Lu2Mo2O7 (I41/a) by r2SCAN+U → share of the positive part of the expansion at 300 K that modes with a negative Grüneisen parameter cancel, by r2SCAN+U 0.00 %
Mo2Ca3O7 (Cc, no. 9) by r2SCAN+U → share of the positive part of the expansion at 300 K that modes with a negative Grüneisen parameter cancel, by r2SCAN+U 1 %, mean linear thermal expansion at 300 K in the full quasi-harmonic approximation by r2SCAN+U 7.8 10⁻⁶/K
Er2Mo2O7 (P1) by r2SCAN+U → share of the positive part of the expansion at 300 K that modes with a negative Grüneisen parameter cancel, by r2SCAN+U 32 %, mean linear thermal expansion at 300 K in the full quasi-harmonic approximation by r2SCAN+U 3.6 10⁻⁶/K
TiRh2MgO6 (Pc, no. 7) by r2SCAN+U → share of the positive part of the expansion at 300 K that modes with a negative Grüneisen parameter cancel, by r2SCAN+U 1 %, mean linear thermal expansion at 300 K in the full quasi-harmonic approximation by r2SCAN+U 6.0 10⁻⁶/K